With PW6B95-D3(BJ)//ωB97X-D3(BJ), we obtain for the reactant-side complex (gas-phase ligand exchange, ScBr$_{3}$ + Al(CH$_{3}$)$_{2}$Cl → ScBr$_{2}$Cl + Al(CH$_{3}$)$_{2}$Br) (multiplicity = 1) (remark: not checked against measurements) an enthalpy at 298 K relative to the separated reactants of -128.9 kJ/mol. Calculations on a ligand-exchange intermediate for Rh(CH$_{2}$CHCH$_{2}$)$_{3}$(g) + Al(C$_{2}$H$_{5}$)$_{3}$(g) → Rh(CH$_{2}$CHCH$_{2}$)$_{2}$(C$_{2}$H$_{5}$)(g) + Al(CH$_{2}$CHCH$_{2}$)(C$_{2}$H$_{5}$)$_{2}$(g) (singlet, both breaking and forming bonds present) with PW6B95-D3(BJ)//ωB97X-D3(BJ) (remark: not checked against measurements) yield an enthalpy at 298 K relative to the separated reactants of -16.3 kJ/mol. With PBE0-D3(BJ)//ωB97X-D3(BJ), we obtain for an intermediate of the gas-phase ligand exchange Ru(C2H5)Cp(CO)2 + AlH3 → RuH(C2H5)(CO)2 + AlH2Cp (singlet, both breaking and forming bonds present) (remark: not checked against measurements) an enthalpy at 298 K relative to the separated reactants of -78.8 kJ/mol. With PBE0-D3(BJ)//ωB97X-D3(BJ), we obtain for the reactant-side complex (gas-phase ligand exchange, Ta(CH$_{3}$)$_{3}$Cl$_{2}$ + SiH$_{2}$Cl$_{2}$ → Ta(CH$_{3}$)$_{2}$Cl$_{3}$ + SiH$_{2}$ClCH$_{3}$) (multiplicity = 1) (remark: not checked against measurements) an enthalpy at 298 K relative to the separated reactants of -11.8 kJ/mol. With r2SCAN-D4//ωB97X-D3(BJ), we obtain for an intermediate of the gas-phase ligand exchange NbF5 + Al(N(CH3)2)3 → Nb(N(CH3)2)F4 + Al(N(CH3)2)2F (singlet, with both the old and the new bonds) (remark: not checked against measurements) an enthalpy at 298 K relative to the separated reactants of -172.2 kJ/mol. With ωB97M-V//ωB97X-D3(BJ), we obtain for the reactant complex of the gas-phase protolysis Ir(EtCp)(cod) + HCl → Ir(cod)Cl + EtCpH (singlet; EtCpH: 1-ethylcyclopentadiene, cod: 1,5-cyclooctadiene) (remark: not checked against measurements) an enthalpy at 298 K relative to the separated reactants of -31.1 kJ/mol. Calculations on a reaction intermediate of MoO2F2 + AlCl3 → MoO2ClF + AlCl2F (ligand exchange, gas phase) (singlet, both breaking and forming bonds present) with r2SCAN-D4//ωB97X-D3(BJ) (remark: not checked against measurements) yield an enthalpy at 298 K relative to the separated reactants of -102.4 kJ/mol. With r2SCAN-D4//ωB97X-D3(BJ), we obtain for the initial complex formed between SiH(CH$_{3}$)$_{3}$ and SiHCl in the gas phase en route to the insertion product CH$_{3}$Si(CH$_{3}$)$_{2}$SiH$_{2}$Cl (multiplicity = 1) (remark: not checked against measurements) an enthalpy at 298 K relative to the separated reactants of -56.2 kJ/mol. With r2SCAN-D4//ωB97X-D3(BJ), we obtain for an intermediate of the gas-phase ligand exchange MoOCl4 + BH3 → MoH(O)Cl3 + BH2Cl (singlet, with both the old and the new bonds) (remark: not checked against measurements) an enthalpy at 298 K relative to the separated reactants of -70.5 kJ/mol. Calculations on the gas-phase BBr3···AlCl3 adduct formed prior to ligand exchange to BBr2Cl and AlBrCl2 (singlet state) with PBE0-D3(BJ)//ωB97X-D3(BJ) (remark: not checked against measurements) yield an enthalpy at 298 K relative to the separated reactants of -34.8 kJ/mol. Calculations on the reactant complex of the gas-phase abstraction Co(tmeda)Cl2 + H → Co(CH3N(CH2)CH2CH2N(CH3)CH3)Cl2 + H2 (triplet; tmeda: tetramethylethylenediamine) with PW6B95-D3(BJ)//ωB97X-D3(BJ) (remark: not checked against measurements) yield an enthalpy at 298 K relative to the separated reactants of -87.1 kJ/mol. With ωB97M-V//ωB97X-D3(BJ), we obtain for the product complex of the gas-phase ligand exchange Rh(acac)(cod) + Zn(C2H5)2 → Rh(C2H5)(cod) + Zn(C2H5)(acac) (singlet; acac: acetylacetonate, cod: 1,5-cyclooctadiene) (remark: not checked against measurements) an enthalpy at 298 K relative to the separated reactants of -71.6 kJ/mol. Calculations on the reactant-side complex (gas-phase ligand exchange, WOCl$_{4}$ + AlH(CH$_{3}$)$_{2}$ → WH(O)Cl$_{3}$ + Al(CH$_{3}$)$_{2}$Cl) (multiplicity = 1) with ωB97M-V//ωB97X-D3(BJ) (remark: not checked against measurements) yield an enthalpy at 298 K relative to the separated reactants of -96.8 kJ/mol. Calculations on a ligand-exchange intermediate for IrF$_{6}$(g) + Zn(C$_{2}$H$_{5}$)$_{2}$(g) → Ir(C$_{2}$H$_{5}$)F$_{5}$(g) + Zn(C$_{2}$H$_{5}$)F(g) (quartet, whose only reacting bonds are the old Ir-F and the new Zn-F) with PW6B95-D3(BJ)//ωB97X-D3(BJ) (remark: not checked against measurements; strong spin-orbit coupling is left out) yield an enthalpy at 298 K relative to the separated reactants of -186.8 kJ/mol. Calculations on the pre-reactive complex for the protonolysis reaction WO$_{2}$Cl$_{2}$ + N$_{2}$H$_{4}$ → WO$_{2}$(NH$_{2}$NH)Cl + HCl in the gas phase (multiplicity = 1) with r2SCAN-D4//ωB97X-D3(BJ) (remark: not checked against measurements) yield an enthalpy at 298 K relative to the separated reactants of -100.7 kJ/mol. With PW6B95-D3(BJ)//ωB97X-D3(BJ), we obtain for the product complex of the gas-phase protolysis Co(CH2CHCH2)(CO)3 + HCOOH → Co(HCOO)(CO)3 + CH3CHCH2 (singlet) (remark: not checked against measurements) an enthalpy at 298 K relative to the separated reactants of -32.5 kJ/mol. With PBE0-D3(BJ)//ωB97X-D3(BJ), we obtain for a ligand-exchange intermediate for MoO$_{2}$Br$_{2}$(g) + BH$_{3}$(g) → MoH(O)$_{2}$Br(g) + BH$_{2}$Br(g) (singlet, whose only reacting bonds are the old Mo-Br and the new Mo-H, off the path) (remark: not checked against measurements) an enthalpy at 298 K relative to the separated reactants of -83.8 kJ/mol. With PBE0-D3(BJ)//ωB97X-D3(BJ), we obtain for the reactant complex of the gas-phase reaction HfCp2Cl2 + HOSiH2OSiH2OH → Hf(OSiH2OSiH2OH)CpCl2 + CpH (singlet; path: direct proton transfer from the second OH; second reactant: a molecular model of a pair of neighbouring silanols; surface modeled: silica) (remark: not checked against measurements) an enthalpy at 298 K relative to the separated reactants of -49.3 kJ/mol. Calculations on the reactant complex of the gas-phase reaction MoOCl4 + Si(NH2)(OSiH3)3 → MoO(NHSi(OSiH3)3)Cl3 + HCl (singlet; second reactant: a molecular model of an amino group on oxide; surface modeled: silicon oxynitride) with PW6B95-D3(BJ)//ωB97X-D3(BJ) (remark: not checked against measurements) yield an enthalpy at 298 K relative to the separated reactants of -87.8 kJ/mol. Calculations on the pre-reaction complex of the gas-phase reaction Al(CH$_{3}$)$_{3}$ + SiH$_{3}$OSiOSiH$_{3}$ → Al(Si(CH$_{3}$)(OSiH$_{3}$)$_{2}$)(CH$_{3}$)$_{2}$ (singlet; second reactant: a molecular model of a twofold Si, which is a silylene; surface modeled: silica) with PW6B95-D3(BJ)//ωB97X-D3(BJ) (remark: not checked against measurements) yield an enthalpy at 298 K relative to the separated reactants of -64.9 kJ/mol. Calculations on the gas-phase adduct of RhCl(CO)$_{2}$ with Si$_{2}$H$_{6}$ preceding the silylation step that forms Rh(SiH$_{3}$)(CO)$_{2}$ and SiH$_{3}$Cl (multiplicity = 1) with PBE0-D3(BJ)//ωB97X-D3(BJ) (remark: not checked against measurements) yield an enthalpy at 298 K relative to the separated reactants of -92.3 kJ/mol. Calculations on the reactant complex of the gas-phase protolysis CuCl + HN(CH3)2 → Cu(N(CH3)2) + HCl (multiplicity = 1) with r2SCAN-D4//ωB97X-D3(BJ) (remark: not checked against measurements) yield an enthalpy at 298 K relative to the separated reactants of -192.7 kJ/mol. Calculations on the entrance complex for the NbCl$_{4}$ + SiCl$_{4}$ abstraction channel of the gas-phase NbCl$_{5}$ + SiCl$_{3}$ reaction (multiplicity: doublet) with PBE0-D3(BJ)//ωB97X-D3(BJ) (remark: not checked against measurements) yield an enthalpy at 298 K relative to the separated reactants of -16.9 kJ/mol. With PW6B95-D3(BJ)//ωB97X-D3(BJ), we obtain for the product complex of the gas-phase ligand exchange Ni(CH2CHCH2)Cp + SiH2Cl2 → NiHCp + SiHCl2CH2CHCH2 (multiplicity = 1) (remark: not checked against measurements) an enthalpy at 298 K relative to the separated reactants of -28.4 kJ/mol. Calculations on a ligand-exchange intermediate for NiCl$_{2}$(g) + Al(CH$_{3}$)$_{3}$(g) → Ni(CH$_{3}$)Cl(g) + Al(CH$_{3}$)$_{2}$Cl(g) (S = 1, with both the original and the newly formed bonds) with PBE0-D3(BJ)//ωB97X-D3(BJ) (ωB97X-V for some structures) (remark: not checked against measurements) yield an enthalpy at 298 K relative to the separated reactants of -145.8 kJ/mol. Calculations on the reactant complex of the gas-phase reaction Si(OCH3)3(CH2CH2CH3) + HOSiH2OSiH2OH → Si(OCH3)2(CH2CH2CH3)(OSiH2OSiH2OH) + CH3OH (singlet; second reactant: a molecular model of a pair of neighbouring silanols; surface modeled: silica) with PW6B95-D3(BJ)//ωB97X-D3(BJ) (remark: not checked against measurements) yield an enthalpy at 298 K relative to the separated reactants of -53.0 kJ/mol. Calculations on the reactant complex of the gas-phase reaction Ru(EtCp)2 + Si(OH)(NH2)3 → Ru(OSi(NH2)3)(EtCp) + EtCpH (singlet; second reactant: a molecular model of a silanol on nitride; surface modeled: silicon nitride; EtCpH: 1-ethylcyclopentadiene) with PBE0-D3(BJ)//ωB97X-D3(BJ) (remark: not checked against measurements) yield an enthalpy at 298 K relative to the separated reactants of -35.2 kJ/mol. With PW6B95-D3(BJ)//ωB97X-D3(BJ), we obtain for the product complex of the gas-phase reaction Si(CH3)3(NHSi(CH3)3) + Si(OH)(OSiH3)3 → Si(OH)(CH3)3 + Si(CH3)3(NHSi(OSiH3)3) (singlet; second reactant: a molecular model of a lone silanol; surface modeled: silica) (remark: not checked against measurements) an enthalpy at 298 K relative to the separated reactants of -48.0 kJ/mol. With ωB97M-V//ωB97X-D3(BJ), we obtain for the pre-reactive complex for the protonolysis reaction NbI$_{5}$ + HCOOH → Nb(HCOO)I$_{4}$ + HI in the gas phase (multiplicity = 1) (remark: not checked against measurements) an enthalpy at 298 K relative to the separated reactants of -65.1 kJ/mol. With ωB97M-V//ωB97X-D3(BJ), we obtain for the product complex of the vapor-phase ligand redistribution Al(C$_{2}$H$_{5}$)$_{3}$ + Si$_{2}$H$_{6}$ → AlH(C$_{2}$H$_{5}$)$_{2}$ + CH$_{3}$CH$_{2}$SiH$_{2}$SiH$_{3}$ (multiplicity = 1) (remark: not checked against measurements) an enthalpy at 298 K relative to the separated reactants of -33.3 kJ/mol. Calculations on the product complex of the vapor-phase ligand redistribution RhF$_{6}$ + Al(CH$_{3}$)$_{3}$ → Rh(CH$_{3}$)F$_{5}$ + Al(CH$_{3}$)$_{2}$F (spin-3/2 state) with r2SCAN-D4//ωB97X-D3(BJ) (remark: not checked against measurements) yield an enthalpy at 298 K relative to the separated reactants of -569.2 kJ/mol. With PW6B95-D3(BJ)//ωB97X-D3(BJ), we obtain for the reactant complex (RC) for the ligand-exchange reaction NbI$_{5}$ + SiH$_{3}$N(CH$_{3}$)$_{2}$ → Nb(N(CH$_{3}$)$_{2}$)I4 + SiH$_{3}$I in the gas phase (multiplicity = 1) (remark: not checked against measurements) an enthalpy at 298 K relative to the separated reactants of -52.6 kJ/mol.